Simulation summary

An O atom (bonded to 2 In and 2 Zn; 3.02 Å from the defect) at an O vacancy with one H 4.2 Å away (charge +1; as H on metal; the missing O was bonded to 3 In and 1 Zn; the metals nearest to the vacant site are In at 2.0 Å, In at 2.3 Å, In at 2.5 Å, Zn at 2.6 Å and Zn at 2.6 Å) in amorphous indium-zinc oxide (1:1 In:Zn) was studied in r2SCAN (remark: not checked against measurements; a learned potential made the glass; without the cell's charged background, about 0.2 eV higher per unit of positive charge; with the core hole its sign may differ), where its initial-state O 1s binding-energy shift (relative to its element's mean in the defect-free film) equals 0.05 eV and its initial-state O 1s binding-energy shift (relative to the same atom without the defect) equals 0.20 eV.

An O atom (bonded to 2 In and 2 Zn; 3.40 Å from the defect) at interstitial H (charge -1; as H on metal; nearest metals Zn at 1.7 Å, In at 1.9 Å, Zn at 2.6 Å, In at 3.2 Å and In at 3.3 Å) in amorphous In-Ga-Zn-O (In:Ga:Zn = 5:1:3) was studied in r2SCAN (remark: not checked against measurements; a learned potential made the glass; usually not the lowest form at this charge; includes a lasting rearrangement of the glass; without the cell's charged background, about 0.2 eV higher per unit of positive charge; with the core hole its sign may differ), where its initial-state O 1s binding-energy shift (relative to its element's mean in the defect-free film) equals -0.26 eV and its initial-state O 1s binding-energy shift (relative to the same atom without the defect) equals 0.02 eV.

An O atom (bonded to 5 Zn; 3.78 Å from the defect) at an O vacancy (charge 0; the missing O was bonded to 2 In and 1 Zn; nearest metals Zn at 1.2 Å, In at 1.9 Å, In at 2.1 Å, Zn at 3.2 Å and Zn at 3.4 Å) in amorphous indium-zinc oxide (1:3 In:Zn) was studied in r2SCAN (remark: not checked against measurements; a learned potential made the glass; with the core hole its sign may differ), where its initial-state O 1s binding-energy shift (relative to its element's mean in the defect-free film) equals -0.06 eV and its initial-state O 1s binding-energy shift (relative to the same atom without the defect) equals 0.17 eV.

An O atom (of a hydroxyl; neighbours Zn at 1.91 Å (which has 3 O), Zn at 1.96 Å (4 O); H at 1.000 Å; 1.0 Å from the defect) at interstitial H (charge -1; as a hydroxyl; nearest metals Zn at 2.4 Å, Zn at 2.4 Å, Zn at 2.5 Å, In at 2.5 Å and In at 3.1 Å) in amorphous indium-zinc oxide (5:1 In:Zn) was studied in r2SCAN (remark: not checked against measurements; a learned potential made the glass; metals trap two of the electrons, and in HSE06 such forms are almost never as stable as charge +1; includes a lasting rearrangement of the glass; without the cell's charged background, about 0.2 eV higher per unit of positive charge; with the core hole its sign may differ), where its initial-state O 1s binding-energy shift (relative to its element's mean in the defect-free film) equals 0.02 eV and its initial-state O 1s binding-energy shift (relative to the same atom without the defect) equals -0.48 eV.

Within r2SCAN, an O atom (bonded to 3 Ga; 3.43 Å from the defect) at an O vacancy holding one H (charge +1; as H on metal; the missing O was bonded to 2 Ga and 1 Zn; nearest metals Ga at 1.7 Å, Ga at 2.2 Å, Zn at 2.7 Å, Ga at 2.9 Å and Ga at 3.5 Å) in amorphous In-Ga-Zn-O (In:Ga:Zn = 1:4:1) (remark: not checked against measurements; a learned potential made the glass; without the cell's charged background, about 0.2 eV higher per unit of positive charge; with the core hole its sign may differ) is found to have an initial-state O 1s binding-energy shift (relative to its element's mean in the defect-free film) of -0.16 eV and an initial-state O 1s binding-energy shift (relative to the same atom without the defect) of 0.11 eV.

An O atom (bonded to 1 Ga and 2 Zn; 3.91 Å from the defect) at interstitial H (charge -1; as a hydroxyl; nearest metals Ga at 2.5 Å, Zn at 2.5 Å, Zn at 2.5 Å, Zn at 2.6 Å and Ga at 2.7 Å) in amorphous Ga-Zn oxide (Ga:Zn = 2:1) was studied in r2SCAN (remark: not checked against measurements; a learned potential made the glass; metals trap two of the electrons; includes a lasting rearrangement of the glass; without the cell's charged background, about 0.2 eV higher per unit of positive charge; with the core hole its sign may differ), where its initial-state O 1s binding-energy shift (relative to its element's mean in the defect-free film) equals -0.42 eV and its initial-state O 1s binding-energy shift (relative to the same atom without the defect) equals -0.02 eV.

An O atom (bonded to 1 In and 2 Ga; 2.48 Å from the defect) at an O vacancy with two H 3.5 and 4.1 Å away (charge 0; as two H on metals; the missing O was bonded to 1 In and 2 Ga; the metals nearest to the vacant site are Ga at 2.0 Å, In at 2.0 Å, Ga at 2.3 Å, In at 3.0 Å and In at 3.5 Å) in amorphous indium-gallium oxide (1:2 In:Ga) was studied in r2SCAN (remark: not checked against measurements; a learned potential made the glass; with the core hole its sign may differ), where its initial-state O 1s binding-energy shift (relative to its element's mean in the defect-free film) equals 0.29 eV and its initial-state O 1s binding-energy shift (relative to the same atom without the defect) equals 0.64 eV.

Within r2SCAN, an O atom (bonded to 1 In and 2 Zn; 2.61 Å from the defect) at an O vacancy holding one H (charge -1; as H on metal; the missing O was bonded to 2 In, 1 Ga and 1 Zn; nearest metals In at 1.7 Å, Ga at 1.8 Å, Zn at 2.3 Å, In at 2.5 Å and Zn at 3.8 Å) in amorphous In-Ga-Zn-O (In:Ga:Zn = 4:1:1) (remark: not checked against measurements; a learned potential made the glass; metals trap two of the electrons, and in HSE06 such forms are almost never as stable as charge +1; without the cell's charged background, about 0.2 eV higher per unit of positive charge; with the core hole its sign may differ) is found to have an initial-state O 1s binding-energy shift (relative to its element's mean in the defect-free film) of -0.84 eV and an initial-state O 1s binding-energy shift (relative to the same atom without the defect) of -0.10 eV.